DFT results

AlInN2(100) [wurtzite (11-20)] on a Ba3Nb2O8(0001) substrate
functional: r2SCAN+rVV10
work of interfacial separation: 1.05 J/m²
minimum interfacial distance: 1.85 angstrom
interface dipole barrier: 4.02 eV

a-Al2O3 covered by Sb3Pt
functional: r²SCAN
remark: a learned potential made the glass; this method failed a lab check: effective work function on HfO₂
effective metal work function: 4.696 eV

Fm-3m MgO(100) on Fm-3m TiC(100)
functional: r2SCAN+rVV10
remark: this method missed its lab check
zero-frequency relative permittivity of the film's bulk crystal in the out-of-plane direction: 9.38
electronic contribution to the film material's bulk dielectric constant along the normal: 3.01

ferroelectric orthorhombic HfO2(110) on a SnSe(111) (Cmcm) substrate
functional: r2SCAN+rVV10
work of interfacial separation: 1.47 J/m²
minimum interfacial distance: 2.17 angstrom
interface dipole barrier: -1.24 eV